DFT-r2SCAN run on Ca6N2Se3 in R-3c finished: dE_g/dP = 53.4 meV/GPa, theoretical ∂Eg/∂(ln V) = -3.01 eV, theoretical derivative of the smallest direct gap with respect to ln V = -3.01 eV, K = 56.4 GPa